Computed values

SCAN+rVV10 predicts that RbCoF₆ (No. 166) has a formation enthalpy of -2.1 eV atom⁻¹.
DFT (LDA) predicts that Co₇Ge (No. 225) (remark: doubtful) has a formation enthalpy of -0.1 eV atom⁻¹.